DFT results

At the DFT (r2SCAN) level, bcc-Mo(110)/MoO2/bcc-Mo(110) with a roughly 4 Å melt-quenched MoO2 layer (mean of 3 small samples, listed from the bottom up, close-packed rows parallel) (remark: this method missed its lab check; a learned potential made the glass; the film has reacted with the leads; it has moments that may be an artifact) shows a rigid work of separation (at the weakest rigid cut) of 2.57 J/m² and a relaxed work of separation (at the weakest rigid cut) of 0.803 J/m².
At the DFT (PBEsol) level, the L12 Al3Sc(111) / about 10 Å of melt-quenched TiN / L12 Al3Sc(111) junction (lowest-energy of 3 small cells, bottom to top, close-packed rows parallel, twin-related leads) (remark: the same calculation in r2SCAN missed its lab check; a learned potential made the glass; the film has reacted with the leads) shows a rigid work of separation (at the weakest rigid cut) of 2.67 J/m², a rigid work of separation (between the lower Al3Sc and the TiN) of 7.41 J/m² and a rigid work of separation (between the TiN and the upper Al3Sc) of 3.47 J/m².
At the DFT (r2SCAN) level, the C54 TiSi2(001) / about 5 Å of melt-quenched TaN / C54 TiSi2(001) junction (the lowest in energy of 3 small samples, listed from the bottom up, close-packed rows parallel, with a the shortest axis and c the longest) (remark: this method missed its lab check; a learned potential made the glass; the film is partly ordered; the film has reacted with the leads) shows a rigid work of separation (at the weakest rigid cut) of 3.74 J/m², a rigid work of separation (between the lower TiSi2 and the TaN) of 4.60 J/m² and a rigid work of separation (between the TaN and the upper TiSi2) of 3.85 J/m².
According to PBEsol on rescaled r²SCAN geometries, cleavage along the (10-11) plane of trisilicon tetranitride (space group P6_3/m, no. 176) (β-Si3N4-type structure, cut between atomic planes 0.26 Å apart, with N outermost on both sides) (remark: not checked against measurements) has a rigid work of separation (both faces together, unrelaxed) of 7.56 J/m² and a peak traction (in rigid separation, estimated at r2SCAN's peak opening) of 59.2 GPa.
At the DFT (PBEsol) level, the B20 CoSi(001) / about 10 Å of melt-quenched TiN / B20 CoSi(001) junction (lowest total energy among 3 small samples, stack order bottom → top, close-packed rows aligned parallel) (remark: the same calculation in r2SCAN missed its lab check; a learned potential made the glass; the film is partly ordered) shows a rigid work of separation (at the weakest rigid cut) of 3.74 J/m², a relaxed work of separation (at the weakest rigid cut) of 2.61 J/m², a rigid work of separation (between the lower CoSi and the TiN) of 3.84 J/m² and a rigid work of separation (between the TiN and the upper CoSi) of 3.74 J/m².
According to RPBE, the fcc Cu(111) / about 10 Å of melt-quenched W2N / fcc Cu(111) junction (the lowest in energy of 3 small samples, listed from the bottom up, close-packed rows parallel, the two leads twinned) (remark: the same calculation in r2SCAN missed its lab check; a learned potential made the glass) has a rigid work of separation (at the weakest rigid cut) of 2.22 J/m², a relaxed work of separation (at the weakest rigid cut) of 2.16 J/m², a rigid work of separation (between the lower Cu and the W2N) of 2.59 J/m² and a rigid work of separation (between the W2N and the upper Cu) of 2.63 J/m².
At the DFT (PBEsol) level, an Ru(0001)/a-W2B/Ru(0001) sandwich with a roughly 10 Å melt-quenched W2B layer between hcp Ru electrodes (lowest total energy among 3 small samples, stack order bottom → top, close-packed rows aligned parallel) (remark: the same calculation in r2SCAN missed its lab check; a learned potential made the glass; the film has reacted with the leads) shows a rigid work of separation (at the weakest rigid cut) of 5.76 J/m², a relaxed work of separation (at the weakest rigid cut) of 5.38 J/m², a rigid work of separation (between the lower Ru and the W2B) of 6.53 J/m² and a rigid work of separation (between the W2B and the upper Ru) of 6.14 J/m².
According to RPBE, the CsCl-type RuAl(110) / about 10 Å of melt-quenched W2C / CsCl-type RuAl(110) junction (lowest total energy among 3 small samples, stack order bottom → top, close-packed rows aligned parallel) (remark: the same calculation in r2SCAN missed its lab check; a learned potential made the glass) has a rigid work of separation (at the weakest rigid cut) of 3.84 J/m², a relaxed work of separation (at the weakest rigid cut) of 3.67 J/m², a rigid work of separation (between the lower RuAl and the W2C) of 4.80 J/m² and a rigid work of separation (between the W2C and the upper RuAl) of 4.61 J/m².
At the RPBE level, the bcc Mo(110) / about 10 Å of melt-quenched Ta2N / bcc Mo(110) junction (the lowest in energy of 3 small samples, listed from the bottom up, close-packed rows parallel) (remark: the same calculation in r2SCAN missed its lab check; a learned potential made the glass; the film has reacted with the leads) shows a rigid work of separation (at the weakest rigid cut) of 4.32 J/m², a relaxed work of separation (at the weakest rigid cut) of 3.21 J/m², a rigid work of separation (between the lower Mo and the Ta2N) of 4.80 J/m² and a rigid work of separation (between the Ta2N and the upper Mo) of 5.23 J/m².
According to DFT (r2SCAN), an Ru(0001)/a-RuO2/Ru(0001) sandwich with a roughly 7 Å melt-quenched RuO2 layer between hcp Ru electrodes (lowest total energy among 3 small samples, stack order bottom → top, close-packed rows aligned parallel) (remark: this method missed its lab check; a learned potential made the glass; the film has reacted with the leads) has a rigid work of separation (at the weakest rigid cut) of 2.57 J/m², a relaxed work of separation (at the weakest rigid cut) of 1.78 J/m², a rigid work of separation (between the lower Ru and the RuO2) of 5.19 J/m² and a rigid work of separation (between the RuO2 and the upper Ru) of 5.26 J/m².
According to RPBE, the Al-terminated θ-CuAl2(110) / about 10 Å of melt-quenched TaN / Al-terminated θ-CuAl2(110) junction (lowest total energy among 3 small samples, stack order bottom → top, close-packed rows aligned parallel) (remark: the same calculation in r2SCAN missed its lab check; a learned potential made the glass) has a rigid work of separation (at the weakest rigid cut) of 2.04 J/m², a relaxed work of separation (at the weakest rigid cut) of 1.83 J/m², a rigid work of separation (between the lower CuAl2 and the TaN) of 2.81 J/m² and a rigid work of separation (between the TaN and the upper CuAl2) of 3.24 J/m².
According to RPBE, the C54 TiSi2(001) / about 10 Å of melt-quenched TiN / C54 TiSi2(001) junction (the lowest in energy of 3 small samples, listed from the bottom up, close-packed rows parallel, with a the shortest axis and c the longest) (remark: the same calculation in r2SCAN missed its lab check; a learned potential made the glass) has a rigid work of separation (at the weakest rigid cut) of 2.78 J/m², a rigid work of separation (between the lower TiSi2 and the TiN) of 2.78 J/m² and a rigid work of separation (between the TiN and the upper TiSi2) of 4.44 J/m².